Relaxed structures from a DFT study of an extra N atom in amorphous WSi2

They can include metastable forms, forms that only their symmetry keeps from distorting, and reference structures, such as a clean host or a free molecule. Many lattices were held, and may come from another functional. Learned potentials proposed many of the starting structures, and made any amorphous part.

A cell of the glass with one added N atom (1 N, 72 Si and 36 W atoms), relaxed in r2SCAN:
109
Lattice="11.6974 -0.0745 -0.1425 -0.0746 11.8536 -0.1595 -0.1432 -0.1586 11.5846" pbc="T T T"
W 6.946 0.38 -0.087
W 10.637 3.054 -0.078
Si 1.565 11.392 -0.117
W 4.392 4.187 0.045
W 3.959 10.611 0.01
W 1.506 5.266 0.173
Si 6.652 3.027 0.338
Si 6.394 5.644 0.259
W 11.576 7.875 0.285
Si 10.503 10.203 0.498
W 5.607 7.971 0.645
Si 9.181 1.067 0.817
W 2.983 1.538 1.018
W 8.619 6.608 1.136
Si 1.041 2.952 1.333
Si 10.867 5.333 1.262
W 2.596 8.115 1.279
Si 7.696 9.06 1.257
W 0.031 0.514 1.642
Si 8.675 3.942 1.642
Si 5.121 0.472 1.746
Si 3.772 5.99 1.698
Si 4.875 2.835 2.156
Si 10.002 8.403 2.226
Si 0.647 9.744 2.314
Si 10.522 2.444 2.38
Si 4.601 9.391 2.351
W 8.775 10.96 2.396
W 2.748 11.13 2.379
W 7.253 1.818 2.467
Si 1.241 6.277 2.478
W 2.731 3.977 2.755
Si 6.617 7.327 2.817
Si 1.678 1.437 3.338
Si 6.47 11.16 3.35
Si 10.868 11.679 3.597
Si 8.367 5.93 3.706
W 10.841 6.197 3.743
Si 3.024 8.078 3.77
Si 6.707 3.673 4.05
W 9.3 3.552 4.147
Si 0.464 4.181 4.222
Si 5.583 5.78 4.195
Si 8.289 9.395 4.26
W 10.79 9.275 4.391
Si 8.567 0.982 4.473
N 3.949 6.576 4.498
Si 1.628 10.368 4.57
Si 3.475 0.576 4.76
Si 4.085 3.118 4.814
Si 2.755 5.314 4.761
W 4.452 10.04 4.77
W 5.892 1.355 4.86
Si 0.978 7.643 5.072
Si 10.982 2.044 5.237
W 6.927 7.662 5.337
Si 9.416 7.463 5.532
W 1.749 2.435 5.688
Si 4.563 7.647 5.802
Si 10.166 5.151 6.001
Si 9.363 10.876 5.98
Si 7.828 2.966 6.066
Si 6.722 10.049 6.121
W 0.012 11.736 6.072
W 1.106 5.562 6.521
Si 5.101 11.695 6.7
Si 6.325 5.671 6.846
W 2.547 11.399 6.792
Si 11.122 9.192 6.851
W 7.716 0.631 7.008
Si 5.513 2.405 7.03
Si 3.152 4.171 6.969
Si 3.541 9.216 7.193
Si 10.15 1.372 7.418
Si -0.071 3.566 7.419
Si 3.383 1.76 7.738
Si 3.44 6.698 7.66
W 8.521 6.533 7.792
Si 0.973 1.465 7.936
Si 11.047 6.629 7.936
Si 6.438 8.188 7.852
W 1.391 8.195 8.14
Si 9.494 4.233 8.238
W 7.07 3.728 8.28
W 10.047 10.882 8.416
Si 0.86 10.775 8.51
Si 8.681 8.865 8.646
W 6.757 10.667 8.617
Si 4.54 3.936 9.032
Si 4.228 10.962 8.959
Si 6.515 1.385 9.252
W 5.512 6.118 9.444
W 4.421 8.489 9.382
W 8.968 1.08 9.686
Si 0.228 3.865 9.743
Si 11.377 9.06 9.72
W 2.429 0.689 9.759
Si 0.828 6.648 9.952
Si 7.833 5.72 10.098
Si 11.528 0.88 10.313
W 10.272 5.498 10.316
Si 8.372 3.451 10.474
Si 8.594 10.537 10.526
Si 2.295 2.969 10.612
Si 2.081 8.919 10.555
Si 9.203 7.835 10.738
Si 4.621 1.431 10.837
Si 3.392 6.511 10.923
Si 6.108 9.703 10.858

A cell of the glass with one added N atom (1 N, 72 Si and 36 W atoms), relaxed in r2SCAN:
109
Lattice="11.6505 0.2769 -0.0096 0.2803 11.5556 -0.0369 -0.0101 -0.035 11.7562" pbc="T T T"
Si 7.928 1.066 0.113
Si 6.246 6.8 0.1
Si 10.383 0.68 0.156
Si 2.356 9.544 0.217
Si 5.733 4.177 0.543
Si 5.048 10.933 0.567
W 11.623 3.036 0.775
Si 1.533 4.999 0.833
Si 10.261 5.051 0.933
Si 8.731 7.53 0.889
Si 11.35 9.603 0.88
Si 9.032 3.018 1.029
W 3.308 3.087 0.984
W 4.059 6.022 1.098
W 1.107 11.432 1.245
W 6.933 9.29 1.329
W 7.847 5.17 1.454
W 11.357 7.078 1.56
Si 9.226 10.313 1.553
Si 5.361 1.899 1.917
Si 2.137 7.461 1.904
Si 7.261 11.673 1.906
Si 3.227 0.617 2.034
Si 4.551 8.468 2.194
Si 6.285 6.865 2.558
W 9.538 1.224 2.661
Si 1.511 2.293 2.665
Si 2.313 9.77 2.79
W 5.55 4.156 2.995
Si 10.34 8.636 3.01
Si 10.928 3.585 3.207
Si 3.158 4.829 3.225
Si 8.02 3.314 3.294
Si 9.672 5.672 3.329
Si 0.867 5.606 3.443
Si 11.689 10.854 3.401
Si 6.11 10.166 3.618
W 3.846 2.352 3.969
W 8.652 10.092 3.974
W 6.577 1.215 4.093
W 0.95 8.05 4.101
W 1.956 0.351 4.264
W 7.29 5.543 4.466
Si 11.322 1.59 4.64
W 3.943 9.351 4.693
W 1.352 3.535 4.814
Si 3.006 6.989 4.926
Si 7.95 7.925 5.01
Si 9.052 0.75 5.112
Si 5.401 7.244 5.074
Si 4.421 0.238 5.25
Si 10.313 8.499 5.395
Si 6.098 3.326 5.511
W 4.25 4.987 5.575
Si 0.284 5.981 5.793
Si 7.289 10.995 5.798
Si 8.525 3.85 5.885
W 11.545 10.633 5.953
Si 10.851 3.954 6.113
W 9.428 6.211 6.234
Si 1.81 8.724 6.276
Si 3.175 2.756 6.41
Si 5.543 9.217 6.59
Si 2.441 11.035 6.604
W 0.641 1.714 6.942
W 7.617 1.742 6.997
Si 2.238 5.477 7.056
Si 9.408 11.086 7.222
W 6.827 7.125 7.293
Si 5.339 0.637 7.448
W 3.74 7.649 7.356
Si 9.923 2.14 7.935
Si 4.876 5.502 7.91
Si 8.952 8.177 7.947
Si 11.323 9.078 8
W 7.281 10.228 8.119
Si 10.817 6.452 8.274
N 3.16 10.925 8.279
Si 11.572 11.557 8.276
Si 6.564 3.409 8.515
W 8.957 4.447 8.485
Si 4.074 2.353 8.631
Si 11.648 3.674 8.678
Si 2.246 0.961 8.807
Si 1.613 7.724 8.768
Si 5.382 8.716 8.969
Si 2.119 5.139 9.431
Si 6.794 5.673 9.412
Si 2.887 9.571 9.431
Si 6.753 1.089 9.475
W 9.097 0.486 9.694
W 4.864 11.484 9.822
Si 9.447 9.596 9.88
Si 3.893 6.679 9.968
W 4.688 4.286 10.052
W 0.306 1.215 10.158
W 7.553 7.987 10.157
W 0.337 9.762 10.255
Si 9.961 3.022 10.412
W 11.387 5.429 10.453
Si 1.797 3.163 10.768
W 7.462 3.212 10.823
Si 8.78 5.697 10.799
Si 6.87 10.313 10.752
Si 10.893 7.809 10.919
Si 5.077 1.986 11.143
W 1.763 7.149 11.199
W 4.579 8.659 11.312
Si 2.584 0.865 11.38
